With ωB97M-V//ωB97X-D3(BJ), we obtain for gaseous Nb(OH)4⁻ (singlet, anion of: tetrahydroxoniobium) a ΔE(singlet → triplet) excluding zero-point energy of 0.29 eV. With DFT (r2SCAN), we obtain for an In atom (bonded to 4 O and 1 H; to 5 O without the defect; 1.96 Å from the defect) at an O vacancy holding one H (charge +1; as H on metal; the missing O was bonded to 1 In, 1 Ga and 1 Zn; nearest metals Ga at 2.0 Å, In at 2.1 Å, Zn at 2.7 Å, In at 3.1 Å and Ga at 3.4 Å) in amorphous InGaZnO4 (cooled at 270 K/ps) (remark: such values missed their lab check, which had only other elements; a learned potential made the glass; the sign means little, as η is near 1) a ¹¹⁵In NQCC (C_Q) of 105 MHz and an EFG tensor asymmetry of 0.99. Calculations on a silicon monovacancy (V_Si) in 4H-SiC in P6_3mc (4H polytype, charge -2, spin 1, on the quasi-cubic site of Si, about Cs symmetry, nucleus: C with 3 Si at 1.82 Å, 3.37 Å from the atom with the most spin, mean of 2 alike) with PBEsol on HSE06 geometries (remark: not fully relaxed) yield an isotropic ¹³C hyperfine coupling constant of 34.6 MHz, a dipolar ¹³C hyperfine coupling constant T (A∥ = a_iso + 2T) of 19.4 MHz and a site spin magnetisation (Voronoi-cell integration) of 0.452 electrons. Calculations on the fragmentation of adsorbed SiCl2SiCl3 into SiCl3 and SiCl2 adspecies on Si-terminated NiSi2(111) with rev-vdW-DF2 (remark: not checked against measurements) yield a reaction energy with each species adsorbed separately of -0.27 eV.